First-principles data

intermetallic CaPtPdGa2 in #119, Ge-on-Ga substitution, site fraction 1/10 / r2SCAN / density of states within about 0.4 eV of the Fermi energy 0.447 states/eV per atom
intermetallic PdAl2 in #225, Mn-on-Al substitution, site fraction 1/32 / r2SCAN / a-axis length 5.907 Å / mean distance between the dopant and its 4 nearest neighbours 2.598 Å / change in cell volume per atom 0.248 %
Cu4ZrSnS6 in Cm / OFR2 (remark: doubtful: it includes the strain energy of another functional's geometry) / ΔH_mix relative to Cu2SnS3 (Imm2) and Cu2ZrS3 (Imm2) 55.11 meV atom⁻¹
Cd5ZnSTe5 in P3m1, neutral Cd vacancy (site 4 of 5), 36-atom cell / r²SCAN+D4 (remark: doubtful: the moment doesn't fit the electron count, so bands are partly filled on this k-mesh) / net spin magnetisation per cell 0.722 μB / largest local magnetic moment (spin contribution) 0.071 μB